DFT results

LAK ΔSCF on r²SCAN geometries run on InGaZnO4 (amorphous, low density, 4.75 g/cm³), Ga atom (neighbours O at 1.83, 1.85 and 1.92 Å; H at 1.61 Å; nearest metal In at 2.90 Å; 1.61 Å from the defect) at interstitial H (charge -1; as H on metal; nearest metals Ga at 1.6 Å, In at 2.2 Å, Zn at 3.5 Å, Zn at 3.8 Å and In at 4.0 Å) (remark: not checked against measurements; a learned potential made the glass; usually not the lowest form at this charge; without the cell's charged background, about 0.2 eV higher per unit of positive charge) finished: core-level Ga 2p binding-energy shift (relative to its element's mean in the defect-free film) = -0.01 eV
r²SCAN+rVV10 run on vacuum-separated ZrO2 (001) slab containing 2 cation layers and constructed from the monoclinic structure (space group P21/c), 2 O replaced by 2 F apiece on each surface per 27 Å² cell (remark: not checked against measurements) finished: mean bond length of F bound to 1 cation (at the surface) = 1.89 Å, mean Bader charge of F bound to 1 cation (at the surface) = -0.65 e, mean bond length of F bound to 2 cations (at the surface) = 2.10 Å, mean Bader charge of F bound to 2 cations (at the surface) = -0.75 e, mean bond length of O bound to 3 cations (at the surface) = 2.11 Å, mean Bader charge of O bound to 3 cations (at the surface) = -1.30 e
PBE0-D3(BJ)/SMD//B3LYP-D4 run on the aqueous reaction HF + Si(OH)2(NH2)(N(SiH3)2) → SiF(OH)2(NH2) + SiH3(NHSiH3), undissociated molecules at 1 mol/L in pure water, no explicit solvent (remark: checked against only a few measurements; the continuum hydrates HF too weakly) finished: Gibbs energy of reaction at 25 °C = -74.3 kJ/mol
r²SCAN with semicore states run on non-crystalline Ga2O3, Ga atom (bonded to 5 O at 1.87 to 2.06 Å), quenched, defect-free, sample ID 2 (remark: such values missed their lab check; a learned potential made the glass) finished: quadrupole coupling C_Q of ⁷¹Ga = 11.6 MHz
PBEsol + Boltzmann transport with a constant mean free path run on EuGe2-type strontium digermanide, r2SCAN-relaxed structure (remark: the same calculation in r2SCAN missed its lab check; the mean Hall coefficient's sign depends on the scattering that is assumed; so anisotropic that a polycrystal's value can lie far from the mean) finished: ordinary weak-field Hall coefficient at 295 K (negative if electron-like) (field along a) = -18.8 ×10⁻¹⁰ m³/C, ordinary weak-field Hall coefficient at 295 K (negative if electron-like) (field along c) = -12.8 ×10⁻¹⁰ m³/C, ordinary weak-field Hall coefficient at 295 K (negative if electron-like) (averaged over directions) = -16.8 ×10⁻¹⁰ m³/C
HISS + transition-state theory with a kT/h prefactor run on O-vacancy defect near the interface of an amorphous Al2O3 film on amorphous InGaZnO4, 2.4 Å into the amorphous InGaZnO4 from interface 1, total charge +2, reaction: H in the O vacancy + H on a nearby anion → the vacancy + H2 (remark: one path at one site in one model; the reactants have a lower arrangement; not checked against measurements) finished: log10 of the zero-point-corrected forward rate per second (at 125 °C) = -1.6, log10 of the zero-point-corrected forward rate per second (at 400 °C) = 4.6
r²SCAN on r²SCAN+rVV10 geometries run on a-HfO2 (6.7 OH/nm²), surface Hf atom (bonded to 5 O, and to O of the adsorbate; 3.1 Å below the adsorbate-free surface's top heavy atom) beside reacted CO2 (turned into CHO3 (with OH from the slab, on Hf)), 0.84 nm⁻² coverage (remark: one small patch, and a learned potential made the glass; other products may be lower) finished: Bader charge of Hf (ground state) = 2.66 e, Bader charge of Hf (with the core hole, counting its charge) = 2.80 e
optB88-vdW//rev-vdW-DF2 run on surface reaction Ru(CH3CH(CH2)CH3)Cl3(ads) + H(ads) → RuCl3(ads) + CH3CH(CH3)CH3(ads) on aluminum-terminated RuAl(100) (remark: this method puts whole depositions too far uphill; a bond is so stretched that an adsorbate may be little more than its pieces) finished: reaction energy (each species adsorbed separately) = 0.20 eV